DFT results

With r2SCAN+U, we obtain for tetragonal NbCoBa2O6 in P4/mbm, #127 a ρ of 6.43 g cm⁻³ and a formation energy ΔE_cp relative to the most competing phases of 17 meV/atom.
Calculations on Bi2AsS2 in C2/m with vdW-DF-cx yield a ρ of 7.39 g cm⁻³ and a formation energy ΔE_cp relative to the most competing phases of 27 meV/atom.
Calculations on orthorhombic VTaN3 in Cmcm, #63 with DFT (r2SCAN) yield a ρ of 9.64 g cm⁻³, a formation energy ΔE_cp relative to the most competing phases of 139 meV/atom, a cohesive energy per atom of 6.48 eV/atom and a DOS at the Fermi level of 0.22 per eV per atom.
With DFT (r2SCAN), we obtain for rhombohedral CrRbSe2 in R-3m, #166 a ρ of 4.94 g cm⁻³, a formation energy ΔE_cp relative to the most competing phases of -28 meV/atom and a cohesive energy per atom of 3.41 eV/atom.
With r2SCAN+rVV10, we obtain for monoclinic CoCl3 in C2/m, #12 (no spin) a ρ of 3.43 g cm⁻³ and a cohesive energy per atom of 3.18 eV/atom.
Calculations on orthorhombic BeYB4 in Pbam, #55 with DFT (r2SCAN) yield a ρ of 4.13 g cm⁻³, a formation energy ΔE_cp relative to the most competing phases of 75 meV/atom, a cohesive energy per atom of 5.92 eV/atom and a DOS at the Fermi level of 0.10 per eV per atom.
With DFT (r2SCAN), we obtain for hexagonal Rh3CeB2 in P6/mmm, #191 a ρ of 9.78 g cm⁻³, a formation energy ΔE_cp relative to the most competing phases of -17 meV/atom, a cohesive energy per atom of 6.21 eV/atom and a DOS at the Fermi level of 0.50 per eV per atom.
With r2SCAN+D4, we obtain for monoclinic As2TeSe2 in C2, #5 a ρ of 4.78 g cm⁻³ and a formation energy ΔE_cp relative to the most competing phases of 47 meV/atom.
Calculations on CsMn2F6 in I-4m2 with r2SCAN+U yield a ρ of 4.15 g cm⁻³ and a formation energy ΔE_cp relative to the most competing phases of 88 meV/atom.
With r2SCAN+rVV10, we obtain for monoclinic GdO2H2Cl in P21/m, #11 a ρ of 5.32 g cm⁻³, a formation energy ΔE_cp relative to the most competing phases of -51 meV/atom and a cohesive energy per atom of 4.99 eV/atom.
With DFT (PBE), we obtain for tetragonal Pt2CeSi2 in P4/nmm, #129 a ρ of 10.92 g cm⁻³, a formation energy ΔE_cp relative to the most competing phases of -88 meV/atom, a cohesive energy per atom of 6.00 eV/atom and a DOS at the Fermi level of 0.76 per eV per atom.
With DFT (PBE), we obtain for tetragonal Os2NdSi2 in I4/mmm, #139 a ρ of 11.00 g cm⁻³, a formation energy ΔE_cp relative to the most competing phases of -77 meV/atom and a DOS at the Fermi level of 0.54 per eV per atom.